First-principles data

formula & space group & method & result & measured \\
\hline
Ca3Ag3Zn8 & Immm & r²SCAN & density 6.08 g/cm³; energy above competing phases 12 meV/atom; cohesive energy 2.16 eV/atom; states at Fermi level 0.39 per eV per atom & - \\
La2CuTe & R-3m & r²SCAN & density 6.19 g/cm³; energy above competing phases 127 meV/atom; cohesive energy 4.38 eV/atom; states at Fermi level 1.00 per eV per atom & - \\
chalcopyrite CdSiAs2 & I-42d & r²SCAN+rVV10 & density 5.09 g/cm³; energy above competing phases -49 meV/atom; cohesive energy 3.26 eV/atom & density 5.12 g/cm³ (chalcopyrite, from lattice constants) \\
nickel platinum gallium sulfide Ni$_7$PtGa$_{16}$S$_{32}$ & C2/m & r²SCAN+rVV10 & density 4.17 g/cm³; energy above competing phases 27 meV/atom; cohesive energy 4.07 eV/atom & - \\
Sc4ZrN5 & I4/mmm & r²SCAN & density 4.93 g/cm³; energy above competing phases 8 meV/atom; cohesive energy 6.74 eV/atom; states at Fermi level 0.13 per eV per atom & - \\
copper gold oxide Cu$_3$AuO$_4$ & P$\bar{6}$m2 & r²SCAN & density 8.37 g/cm³; energy above competing phases 63 meV/atom; cohesive energy 3.87 eV/atom; states at Fermi level 0.18 per eV per atom & - \\
RuRhAs2 & Pmc21 & HSE06 & density 9.74 g/cm³; energy above competing phases -14 meV/atom & - \\
Li$_6$Nb$_5$SbF$_{36}$ & P3 & r²SCAN+rVV10 & density 3.90 g/cm³; energy above competing phases 35 meV/atom; cohesive energy 4.87 eV/atom & - \\
Cs4PtSn9 & P2/c & r²SCAN+rVV10 & density 4.80 g/cm³; energy above competing phases 45 meV/atom; cohesive energy 3.22 eV/atom & - \\
KSr2TiTa3Ru8Sn4 & P4/mmm & r²SCAN+rVV10 & density 8.50 g/cm³; energy above competing phases 62 meV/atom; cohesive energy 5.84 eV/atom; states at Fermi level 0.20 per eV per atom & - \\
intermetallic WMo$_2$Al & Fm$\bar{3}$m & r²SCAN & density 10.86 g/cm³; cohesive energy 5.71 eV/atom; states at Fermi level 0.80 per eV per atom & - \\
lithium scandium zirconium nitride Li$_2$Sc$_2$Zr$_5$N$_8$ & P$\bar{3}$m1 & r²SCAN & density 5.77 g/cm³; energy above competing phases 53 meV/atom; cohesive energy 6.37 eV/atom; states at Fermi level 0.20 per eV per atom & - \\
NbIrTi₆Sr₁₆O₃₂ & #2 & r²SCANh & density 5.40 g/cm³ & - \\
InSbSe & P3m1 & optB86b-vdW & density 5.62 g/cm³; energy above competing phases 31 meV/atom & - \\
LiMg$_2$Zr$_2$TaN$_6$ & Fdd2 & r²SCAN & density 6.32 g/cm³; cohesive energy 5.92 eV/atom & - \\
GeSbAsO$_6$ & P3 & r²SCAN+rVV10 & density 5.66 g/cm³; cohesive energy 4.44 eV/atom & - \\
K$_7$AgV$_8$Te$_8$O$_{48}$ & P$\bar{3}$ & r²SCAN & density 4.07 g/cm³; energy above competing phases 55 meV/atom; cohesive energy 4.54 eV/atom & - \\
La3Pd4Ge4 & Immm & r²SCAN+rVV10 & density 8.10 g/cm³; energy above competing phases 0 meV/atom; cohesive energy 5.22 eV/atom; states at Fermi level 0.63 per eV per atom & - \\
ZrMo$_3$Te$_6$I$_2$ & Cmcm & r²SCAN+rVV10 & density 7.13 g/cm³; cohesive energy 3.91 eV/atom & - \\
InAsS$_4$ & I$\bar{4}$ & r²SCAN+rVV10 & density 3.48 g/cm³; energy above competing phases 84 meV/atom; cohesive energy 3.31 eV/atom & - \\
Li4Mg2GeSi3Te4S8 & P1 & r²SCAN & density 3.10 g/cm³; energy above competing phases 65 meV/atom; cohesive energy 3.67 eV/atom & - \\
CaSnTeO6 & P312 & r²SCAN+rVV10 & density 5.32 g/cm³; energy above competing phases -13 meV/atom; cohesive energy 4.82 eV/atom & - \\
Mg$_5$O$_4$Te & Cmcm & r²SCAN & density 3.51 g/cm³; energy above competing phases 166 meV/atom; cohesive energy 4.64 eV/atom & - \\
intermetallic La$_3$Mg$_3$Ni$_2$Rh & P$\bar{6}$2m & r²SCAN & density 5.83 g/cm³; energy above competing phases 25 meV/atom; cohesive energy 3.85 eV/atom; states at Fermi level 0.67 per eV per atom & - \\
LaRhAs & I41md & r²SCAN & density 7.96 g/cm³; energy above competing phases -2 meV/atom; cohesive energy 5.36 eV/atom; states at Fermi level 0.50 per eV per atom & - \\
LiCa7Mg16F48 & C2 & r²SCAN & density 2.85 g/cm³; energy above competing phases 59 meV/atom; cohesive energy 5.02 eV/atom & - \\
Ti$_9$Si$_{12}$Se$_2$S & I$\bar{4}$m2 & r²SCAN & density 4.42 g/cm³; energy above competing phases 25 meV/atom; cohesive energy 5.18 eV/atom; states at Fermi level 0.30 per eV per atom & - \\
titanium technetium germanide TiTcGe & P$\bar{6}$2m & r²SCAN & density 8.11 g/cm³; energy above competing phases -143 meV/atom; cohesive energy 5.62 eV/atom; states at Fermi level 0.28 per eV per atom & - \\
iron cobalt germanide Fe$_8$Co$_2$Ge & C2/m & r²SCAN & density 8.17 g/cm³; energy above competing phases 53 meV/atom; cohesive energy 4.67 eV/atom; states at Fermi level 0.49 per eV per atom & - \\
intermetallic Ti$_7$Al$_{13}$ & P4/mmm & r²SCAN & density 3.58 g/cm³; energy above competing phases 95 meV/atom; cohesive energy 4.35 eV/atom; states at Fermi level 0.45 per eV per atom & - \\
potassium arsenide K$_2$As$_3$ & Fddd & r²SCAN & density 3.15 g/cm³; energy above competing phases -15 meV/atom; cohesive energy 2.60 eV/atom & - \\
Cs2SiSe3 & C2/m & PBEsol & density 4.06 g/cm³; energy above competing phases -29 meV/atom & - \\